First-principles data

According to DFT-r2SCAN, CdTl2GeS4 in No. 121 has an enthalpy of formation of -0.57 eV atom⁻¹.
According to r2SCAN+rVV10, Al2Cu4NiTi in No. 47 (remark: doubtful: it includes the strain energy of another functional's geometry) has an enthalpy of formation of -0.15 eV atom⁻¹.
According to DFT-PBEsol, AlLiPdSc in No. 119 has an enthalpy of formation of -0.66 eV atom⁻¹.
At the DFT-r2SCAN level, Bi4Hf5 in No. 87 shows an enthalpy of formation of -0.21 eV atom⁻¹.
According to DFT (LDA), Bi6Sc3Y5As2 in No. 166 (remark: doubtful: it includes the strain energy of another functional's geometry) has an enthalpy of formation of -0.98 eV atom⁻¹.
At the LAK level, TaGaSrSe5 in No. 15 (remark: doubtful: it includes the strain energy of another functional's geometry) shows an enthalpy of formation of -1.05 eV atom⁻¹.
At the SevenNet-l3i5 (machine-learned potential) level, Lu4NO3 in Pm-3m shows an enthalpy of formation of -2.65 eV atom⁻¹.
At the MS2 level, Mn3Se4 in No. 227 (remark: doubtful: it includes the strain energy of another functional's geometry) shows an enthalpy of formation of -0.58 eV atom⁻¹.
According to DFT-PBEsol, GaIn5P4Sb2 in No. 8 has an enthalpy of formation of -0.13 eV atom⁻¹.
At the DFT (LDA) level, Sn3TaS2Se6 in No. 156 (remark: doubtful: it includes the strain energy of another functional's geometry) shows an enthalpy of formation of -0.47 eV atom⁻¹.
At the optB88-vdW level, NbTe2 in Pa-3 (remark: doubtful: it includes the strain energy of another functional's geometry) shows an enthalpy of formation of -0.06 eV atom⁻¹.
At the DFT-HSE06 level, Ni3CoTi4 in No. 2 (ordering with P-1 symmetry, 38% of pairs unlike) (remark: doubtful: it includes the strain energy of another functional's geometry) shows an enthalpy of formation of -0.31 eV atom⁻¹.